Crystal	System	Method	Remark	Result
thermal atomic layer deposition of Al3Ti on the aluminum-terminated (110) surface of Al3Ti from Ti(CH3CH(CH3)O)4, Al(CH3)2Cl and H2 pulsed in that order	doses: 10 Pa for 2 s then 100 Pa for 10 s then 100 Pa for 10 s, with 5 s purges	a mean-field microkinetic model on optB88-vdW//rev-vdW-DF2 (worse than guessing on published processes)	this model missed its lab check; the model has no sink for the precursor's carbon, so any that stays limits growth; saturation is unsure, as dense layers rebuild the surface; no growth of Al3Ti, with solid Al2O3 favoured; that may be false, as this functional puts deposition too far uphill; the co-reactant alone keeps depositing its own metal	net Al gain per ALD cycle at a substrate temperature of 400 °C 0.00 atoms/nm²; net Ti gain per ALD cycle at a substrate temperature of 400 °C 0.00 atoms/nm²
AlMe2Cl adsorbed on Si(111), with one F on each top Si atom	coverage 0.87 per nm², intact	r²SCAN+rVV10	an idealized termination; at best metastable, as a reacted form is lower in r2SCAN+rVV10	shortest Al-F bond length between adsorbate and surface 2.03 angstrom; largest Al-Cl bond length change upon adsorption 0.062 angstrom
polar orthorhombic (Pca21) ZrO2 with Si on 6.25% of the cation sites	(111) film with ε_xx = ε_yy = +1% in the film plane, one Zr30Si2O64 SQS supercell, homogeneous reversal, former spacer layers carrying the polarization afterwards and former polar layers acting as spacers	r²SCAN+rVV10	not checked against measurements; the polar phase is strongly distorted	polarization reversal barrier 20.6 meV per formula unit; energy offset of the reversed-polarization state from the starting state, without dopant migration 0.0 meV per formula unit; P_sp (half the switching charge along c) 38.2 μC/cm²; spontaneous polarisation normal to the film surface, P_s,⊥ 22.0 μC/cm²
Ru(0001)-p(2×2)-O (θ = 1/4, hcp sites)	C atom (in C7H5O2Ru; bonded to O and Ru, and to 3 Ru of the surface; one of 2 alike) of reacted RuCpEt(CO)2 (split into C7H5O2Ru (on Ru) and C2H5 (on Ru)), coverage 0.99 × 10¹⁴ cm⁻²	r²SCAN on r²SCAN+rVV10 geometries	other products may be lower	initial-state Bader charge of C (no core hole) 0.50 e; final-state partial charge on C from Bader analysis, including the charge of the core hole -0.20 e; Bader electron gain ΔN of the adsorbate in response to core ionization (overestimates the transferred charge) 1.08
gas-phase dissociative electron attachment e⁻ + In(acac)3 → In(acac)2 + acac⁻	acac: acetylacetonato	PBE0-D3(BJ)//ωB97X-D3(BJ)	not checked against measurements	thermochemical reaction threshold ΔE(0 K) 1.04 eV
gas-phase reaction PH2(tBu) → PH + isobutane	-	ωB97M(2)//PBE0-D3(BJ)	not checked against measurements	ΔH_rxn at 298 K 198.3 kJ/mol
the gas-phase ion-pair formation e⁻ + TiMeF3 → TiMeF2⁺ + F⁻ + e⁻	-	CCSD(T)//ωB97X-D3(BJ)	not checked against measurements	thermochemical reaction threshold ΔE(0 K) 11.13 eV
a-Si3N4 surface bearing 4.3 NH2 groups and 4.3 NH groups per nm²	MoCl5 adsorbed on a full inhibitor layer of butylamine (bound by BuNH2 → C4H11N*; 1.7 per nm²), 1.16 nm² periodic slab, gas held at 10 Pa	transition-state theory on optB88-vdW//r²SCAN+rVV10	not checked against measurements; one patch of a glass that a learned potential made; the slab has a lower form; with estimated vibrations	common logarithm of the fraction of sites occupied by the intact molecule at equilibrium at 400 °C, disregarding reactions 0.0